Calculated properties

formula  symmetry  case  theory  remark  result
adsorbate-free CoSi₂(111) cut to expose an intact Si-Co-Si sandwich layer  -  reacted WF6 (split into F5W (on Co and Si) and F (on Si)), at a coverage of 0.91/nm²  r2SCAN on r2SCAN+rVV10 geometries  other products may be lower  work function Φ of the adsorbate/substrate system 5.35 eV
Al-terminated CsCl-type NiAl(100) with 7.6 F atoms per nm², deposited at random and annealed  -  arithmetic mean, n = 2 samples, simulation cell 131 Å² in area  LAK + Boltzmann transport  the same calculation in r2SCAN missed its lab check on pure metals  1 − p, with p the Fuchs specularity parameter (0 for specular reflection) 0.552; (ρ − ρ_bulk)·d per surface of a thick film 6.23 μΩ cm nm
gas-phase reaction GaH2(SiH3) → GaH + SiH4  -  -  CCSD(T)//PBE0-D3(BJ)  not checked against measurements  ΔH‡_298K for a single step 150.7 kJ/mol
amorphous Ga-Zn mixed oxide with a molar Ga-to-Zn ratio of 2:1  -  O atom (bonded to 2 Ga and 1 Zn; 3.85 Å from the defect) at an O vacancy holding two H (charge +2; as one H on metal and a hydroxyl; the missing O was bonded to 3 Ga; nearest metals Ga at 1.6 Å, Ga at 2.0 Å, Ga at 2.3 Å, Zn at 3.1 Å and Ga at 3.2 Å)  HSE06 on r2SCAN geometries  such values missed their lab check; a learned potential made the glass  oxygen-17 quadrupolar coupling C_Q 4.95 MHz
gaseous ZrI  -  name: zirconium monoiodide  ωB97M-V//ωB97X-D3(BJ)  a ground state's spin is unsure  ground-state multiplicity 4
wurtzite Al0.83Sc0.17N with Y on 2.08% of the cation sites  -  stress-free, one quasi-random Al39Sc8YN48 cell  LDA  -  clamped static relative permittivity perpendicular to the c axis 9.13; clamped static relative permittivity along the c axis 11.52
aqueous [Mn(HPO₄)(H₂O)₅] complex  -  octahedral, sextet, ligand bound by 1 phosphoryl O, protonated at phosphoryl O; ligand, in any protonation state: phosphate  B3LYP-D4/C-PCM with 12 explicit outer waters  -  average Mn–O(phosphoryl) bond length 2.128 Å; mean Mn–O(water) bond distance 2.241 Å; number of solute–H···OH₂ hydrogen bonds to the outer waters 9; number of H-bonds accepted from outer-shell waters 6
electron-impact ionization of GeH₂(NH₂)(g) with fragmentation (ion: GeH₂⁺ as weakly associated fragments, neutral: NH₂, outgoing electrons: 2)  -  -  B2GP-PLYP-D3(BJ)//ωB97X-D3(BJ)  not checked against measurements  thermodynamic energy threshold E_thr at 0 K 11.32 eV
Rh(111) + 9.1 F nm⁻² (terrace)  -  etch step *RhF3 + *F → RhF4(g) (the Rh is an adatom, and takes F from the terrace), 0.99 nm² supercell  r2SCAN+rVV10  not checked against measurements; its electronic state is in doubt; r2SCAN+rVV10's magnetism here may be an artefact; the open-shell product is less sure  max_(i<j) (E_j − E_i) along the reaction path, including desorption 2.89 eV
wurtzite GaN with Gd on 16.7% of the cation sites  -  (0001) film at 0% biaxial strain, one quasi-random Ga40Gd8N48 cell, uniform polarization reversal through the layered hexagonal structure  GGA-PBEsol  the same calculation in r2SCAN+rVV10 missed its lab check; real films switch at far lower fields  intrinsic coercive field from the maximum slope of the switching path, forward 35.7 MV/cm; theoretical intrinsic coercivity from the steepest slope of the polarization-reversal path, backward 35.6 MV/cm
Ge–Ge scission by HF in aqueous media (germanium modeled as the GeH(GeH₃)(OH)–GeH₃ cluster)  -  with 3 extra water molecules treated explicitly, 1 mol L⁻¹ etchant, direct pathway involving no adduct  ωB97M-V/C-PCM//B3LYP-D4  this method missed its lab check  ΔG_RC relative to isolated reactants (T = 25 °C) 25.1 kJ/mol; ΔG(separated reactants → TS, 25 °C) for concerted Ge–F formation, Ge–Ge cleavage and 2 H transfers 145.4 kJ/mol; G(product complex) − G(separated reactants) at 25 °C 8.4 kJ/mol
Si(001)-2×1 with all other surface sites capped by H  -  band of the umbrella of SiH3 bonded to Si (mixed with the umbrella of SiH3 bonded to Ge; one mode per cell) at the reacting site after the step Si2H6(g) → SiH3* + SiH3* (at neighbouring atoms of two dimers in one row (bare Si and bare Ge)), 2.4 nm² surface cell  r2SCAN+rVV10  not checked against measurements; this method's intensities are noisy on Si and Ge, and weak ones by twofold or more; the product may have lower forms  absolute IR intensity A per cell (E-field perpendicular to the surface) 200 km/mol
reaction W((CH3)3CN)2(N(CH3)2)2* → W((CH3)3CN)2(CH3NCH2)(N(CH3)2)* + H* on Si-terminated tetragonal WSi2(112)  -  -  RPBE//rev-vdW-DF2  this method puts whole depositions too far uphill  ΔE_rxn (species adsorbed separately) 0.07 eV
gaseous GaF(OH)  -  name: fluoro(hydroxo)gallium  binary-encounter-Bethe (BEB) theory on Hartree-Fock orbitals with an ωB97M-V threshold  not checked against measurements  Maxwellian-averaged ionization rate coefficient at an electron temperature of 2 eV 8.6e-17 m³/s; Maxwellian-averaged ionization rate coefficient at an electron temperature of 3 eV 7.1e-16 m³/s; Maxwellian-averaged ionization rate coefficient at an electron temperature of 5 eV 5e-15 m³/s; Maxwellian-averaged ionization rate coefficient at an electron temperature of 10 eV 2.9e-14 m³/s
dissociative attachment process e + POCl₃ → Cl⁻ + POCl₂ in the gas phase  -  -  B2GP-PLYP-D3(BJ)//ωB97X-D3(BJ)  not checked against measurements  thermodynamic energy threshold E_thr at 0 K 0.09 eV
β-Si₃N₄(0001) surface with 6.0 OH and 6.0 NH groups per nm²  -  Hf atom (in C8H25HfN4; bonded to 4 N, and to O of the surface) of reacted Hf(NMe2)4 (turned into C8H25HfN4 (with H from the slab, on O)), at a coverage of 0.67/nm²  r2SCAN ΔSCF on r2SCAN+rVV10 geometries  its lab check passed, but had no case like this; the surface is metastable, as it has a lower form; its calibration, in a metal, may not carry over; other products may be lower; less sure for a transition metal in a compound  Hf 4f7/2 binding energy (referenced to the vacuum level of the adsorbate-free surface, calibrated to one measured line) 20.66 eV
polar orthorhombic (Pca21) HfO2 with Zr on 75% of the cation sites, with the dopants filling adjacent cation planes in turn, normal to the polar phase's c axis  -  stress-free, Zr24Hf8O64 cell  r²SCAN  not checked against measurements  one third of the trace of the optical dielectric tensor 4.96
polar tetragonal (P4mm) PbTiO₃(001) slab between the (001) faces of two short-circuited platinum electrodes  -  17 cation planes thick, ending in TiO2, fcc Pt strained to fit the film, abrupt single-domain model, with Zr in place of all the outermost cations at its top interface  r2SCAN+rVV10  not checked against measurements; a band edge is near the Fermi level in r2SCAN+rVV10, so carriers may spill into the film; such voltages were far off in lab checks, mostly with the wrong sign  (φ_n^top − φ_n^bottom)/e at zero displacement field 0.34 V
a-In–Ga–Zn–O with cation ratio In:Ga:Zn = 10:1:1  -  O atom (bonded to 4 In; 2.49 Å from the defect) at an O vacancy (charge +2; the missing O was bonded to 3 In; nearest metals In at 2.1 Å, In at 2.3 Å, In at 2.5 Å, In at 2.9 Å and In at 3.4 Å)  LAK on r2SCAN geometries  such values missed their lab check; a learned potential made the glass; the sign means little, as η is near 1  oxygen-17 quadrupolar coupling C_Q -1.37 MHz
Ru (0001), bare  -  reaction HfCp(NMe2)3 → Hf(C5H5)(NMe2)2* + NMe2* (HfCp(NMe2)3 = (cyclopentadienyl)tris(dimethylamido)hafnium) at a full inhibitor layer of butanethiol (bound by BuSH → C4H9S* + ½ H2; 5.7 per nm²), less one molecule per cell,, 1.57 nm² periodic slab, gas held at 10 Pa  transition-state theory on r2SCAN+rVV10  not checked against measurements; from a constrained structure, not a true saddle; the final products' energy is unknown; with estimated vibrations  log10 of the net turnover frequency in s⁻¹ at 150 °C, neglecting competing reactions -61.1; log10 of the net turnover frequency in s⁻¹ at 250 °C, neglecting competing reactions -50.7; log10 of the net turnover frequency in s⁻¹ at 350 °C, neglecting competing reactions -43.7
bare TiN (100) substrate  -  Mo atom (bonded to 5 Cl, and to N of the surface) of intact adsorbed MoCl5, at a coverage of 0.86/nm²  r2SCAN on r2SCAN+rVV10 geometries  may be in another magnetic state  ground-state Bader charge of Mo 1.56 e; q_Bader(Mo) with the core hole (hole charge included) 1.16 e; extra electrons in the adsorbate's Bader volumes with the core hole relative to the ground state (overestimate of charge transfer) 1.22
a-In–Ga–Zn–O with cation ratio In:Ga:Zn = 4:1:1  -  O atom (bonded to 3 In; 3.09 Å from the defect) at interstitial H (charge -1; as a hydroxyl; nearest metals Ga at 2.5 Å, Zn at 2.7 Å, In at 2.7 Å, Zn at 3.1 Å and In at 3.2 Å)  HSE06 on r2SCAN geometries  such values missed their lab check; a learned potential made the glass; it may ionize in a larger cell; metals trap two of the electrons, and in HSE06 such forms are almost never as stable as charge +1  oxygen-17 quadrupolar coupling C_Q 5.96 MHz
amorphous In-Ga mixed oxide with a molar In-to-Ga ratio of 2:1  -  O atom (bonded to 4 In; 3.64 Å from the defect) at an O vacancy (charge +2; the missing O was bonded to 3 In and 1 Ga; nearest metals In at 2.1 Å, Ga at 2.1 Å, In at 2.4 Å, In at 2.7 Å and Ga at 3.1 Å)  LAK on r2SCAN geometries  such values missed their lab check; a learned potential made the glass  oxygen-17 quadrupolar coupling C_Q 2.59 MHz
a-Ga₂O₃  -  Ga atom (neighbours O at 1.85, 1.89 and 1.93 Å; H at 1.69 and 1.81 Å; nearest metal Ga at 3.15 Å; 1.57 Å from the defect) at an O vacancy holding two H (charge 0; as two H on metals; the missing O was bonded to 3 Ga; nearest metals Ga at 1.6 Å, Ga at 1.8 Å, Ga at 2.7 Å, Ga at 2.8 Å and Ga at 3.4 Å)  LAK ΔSCF on r2SCAN geometries  not checked against measurements; a learned potential made the glass  Ga 2p BE shift vs. mean Ga BE of the defect-free film 0.02 eV
near-interfacial H_i defect in an a-HfO₂/a-Al₂O₃ stack  -  depth of 4.6 Å in amorphous Al₂O₃ from interface 2, 1 O neighbor(s) in charge state +1, 2 Al neighbor(s) in charge state -1  TASK  one site in one model; the same calculation in HSE06 missed its lab check  defect level (+1/-1) above E_V of a-HfO₂ 3.23 eV
Sn_Ir in the outermost atomic layer of Ir(100)  -  -  BEEF-vdW on rescaled rev-vdW-DF2 geometries  the same calculation in rev-vdW-DF2 missed its lab check on pure metals; the real surface reconstructs, unlike this one  energy to substitute tin for iridium, with solid α-tin and solid iridium as reservoirs -1.70 eV; energy of the impurity at this site relative to the same kind of site 3.8 Å deep (negative means more stable here) -2.31 eV
monoclinic HfO₂  -  Se_O center, charge 0, on the O site with 3 Hf at 2.04 to 2.14 Å, atom: O with 4 Hf at 2.06 to 2.26 Å, 4.3 Å from the defect  PBEsol ΔSCF on r2SCAN geometries  such values missed their lab check  ΔE_B(O 1s) relative to the same site in the perfect lattice 0.33 eV; O 1s XPS chemical shift vs. the mean of all oxygen sites in the defect-free crystal 0.57 eV
interstitial H in amorphous In-Ga-Zn oxide (In:Ga:Zn = 1:1:2)  -  mean over sites  HSE06  a learned potential made the glass; not checked against measurements; leaves out levels buried in the valence band, so may be too shallow; some of its traps are shallow in r2SCAN, and may ionise in a larger cell  filled Kohn-Sham defect level relative to the conduction band minimum (charge -1, as a hydroxyl beside two trapped electrons) -0.79 eV
non-crystalline Al₂O₃ carrying 7.2 fluorine atoms per nm² of surface  -  Cl atom (bonded to Al; one of 2 alike) of intact adsorbed AlCl3, at a coverage of 0.90/nm²  r2SCAN ΔSCF on r2SCAN+rVV10 geometries  not checked against measurements; one small patch, and a learned potential made the glass; the surface is metastable, as it has a lower form; a bond of the surface opens  Cl 2p3/2 binding energy shift relative to Cl bonded to Al in gas-phase AlCl₃ -1.30 eV; initial-state contribution to the chlorine 2p3/2 chemical shift from chlorine bonded to aluminum in AlCl₃ vapour -0.69 eV; screening contribution to the Cl 2p3/2 binding energy shift with respect to Cl bound to Al in gaseous AlCl₃ -0.61 eV
wurtzite AlN  -  (Hᵢ–Nᵢ) defect complex, spin-1/2 center with charge -1, near-Cs symmetry  PBEsol on HSE06 geometries  this charge is never the stable one  combined contribution of all aluminum atoms to the net spin magnetisation 0.07 electrons; combined contribution of all hydrogen atoms to the net spin magnetisation 0.06 electrons; combined contribution of all nitrogen atoms to the net spin magnetisation 0.87 electrons
C  Fd-3m  interstitial O, neutral, 1e20 defects/cm³  HSE06 (partly with r2SCAN force constants) + T-matrix and Boltzmann transport  the same calculation in r2SCAN missed its lab check; from a small supercell, whose images affect the defect strongly  average rate of phonon scattering by defects at 4 THz from bond-stiffness changes alone 0.069 ns⁻¹; average rate of phonon scattering by defects at 6 THz from bond-stiffness changes alone 0.56 ns⁻¹; average rate of phonon scattering by defects at 8 THz from bond-stiffness changes alone 5.0 ns⁻¹; average rate of phonon scattering by defects at 12 THz from bond-stiffness changes alone 75 ns⁻¹; average rate of phonon scattering by defects at 16 THz from bond-stiffness changes alone 56 ns⁻¹; average rate of phonon scattering by defects at 24 THz from bond-stiffness changes alone 76 ns⁻¹
adsorbed N(CH₃)₂ on the Si/Ti-terminated (0001) surface of Ti₅Si₃  -  supercell area of 1.44 nm²  rev-vdW-DF2  a forced packing, past saturation  work function Φ at 6.3 nm⁻² 3.48 eV; average net Bader charge on each adsorbate at 6.3 nm^-2 -0.52 e